| Formula | Symmetry | System | Functional | Largest persistent d-electron local moment in the paramagnet [μB] | max. d-shell μ_inst [μB] | Quasiparticle mass renormalization |
|---|---|---|---|---|---|---|
| NbO2 | P-1 | (100) surface, 8.3 Å film | PBEsol+DMFT | 0.241 | 1.454 | 1.210 |